DFT results

Within PBE0-D3(BJ)//ωB97X-D3(BJ), the gas-phase protolysis MoH2(O)Cl2 + H2 → MoH3(O)Cl + HCl (remark: the same calculation in ωB97M-V missed its lab check on transition metals' reaction enthalpies) is found to have a reaction enthalpy at 298 K of 77.1 kJ/mol.